compound; case; theory; remark; harmonic normal-mode frequency [cm-1]
OH-terminated amorphous SiO₂ (4.1 OH nm⁻²); "band of the Si-O stretch of OH bonded to Si (mixed with the symmetric Si-O stretch of OH bonded to Si; motion of the slab's own bonds; the 3rd highest in wavenumber of 3 such; one mode per cell) at the reacting site after the step O-H* + SiMe3Cl → O-SiMe3* + HCl, simulation cell of 1.5 nm²"; PBEsol; "such values missed their lab check in r2SCAN+rVV10; one small patch, and a learned potential made the glass; the product may have lower forms"; 930